{"formula": "VAg2F6", "sg": "P-3m1, no. 164", "xc": "r²SCAN", "remark": "doubtful: it includes the strain energy of another functional's geometry", "ΔHf [eV per atom]": -2.2}